Computed values

uncovered cubic TaN(100) in a distorted form, reaction Hf(NMe2)4 → C8H23HfN4* + H* (by C-H scission, with the H going to the surface's N; Hf(NMe2)4 = tetrakis(dimethylamido)hafnium), supercell area of 1.54 nm² by r2SCAN+rVV10 (remark: the ideal slab's distortion is peculiar to this cell) -> qB(reacting Ta, TS) from Bader charge analysis 1.82 e, qB(reacting N, TS) from Bader charge analysis -1.73 e, qB(reacting C, TS) from Bader charge analysis -0.07 e, qB(reacting H, TS) from Bader charge analysis 0.35 e